Simulation summary

AgIn2AsSe2 [I-4m2]; r2SCAN+rVV10; ΔH_f: -0.44 eV per atom
PtxTi1−xSe2 (x = 0.762) [P-3m1], chemically disordered alloy; r2SCAN+rVV10; ΔH_f: -0.62 eV per atom
SrTiO3 [P4mm]; r2SCAN meta-GGA; ΔH_f: -3.45 eV per atom; vs experiment: SrTiO3 (Pm-3m): formation enthalpy -400.9 kcal/mol (298 K)
SnxCa1−xTe (x = 0.756) [Fm-3m], chemically disordered alloy; r2SCAN+rVV10; ΔH_f: -0.66 eV per atom
ZrNb3C4 [R-3m]; r2SCAN meta-GGA; ΔH_f: -0.74 eV per atom
Sb2S2.25Se0.75 [Pnma], random alloy; r2SCAN+rVV10; ΔH_f: -0.31 eV per atom
CaIn5O8 [F-43m]; r2SCAN meta-GGA; ΔH_f: -1.96 eV per atom
Ca2V3O8 [C2/m]; r2SCAN+U; ΔH_f: -2.84 eV per atom